Calculated properties

Compound  Symmetry  Case  Functional  Computed minimum direct energy gap [eV]
Na<sub>3</sub>SiH<sub>7</sub>  P4/mbm  -  DFT (r2SCAN)  2.954
FeO<sub>4</sub>  I-42m  -  LDA+U  0.799
FeSbTe  P21/c  +2.25% uniaxial strain along [100]  DFT (PBEsol)  0.383
Ge<sub>4</sub>S<sub>3</sub>Te  C2/m  -  hybrid DFT (HSE06)  0.476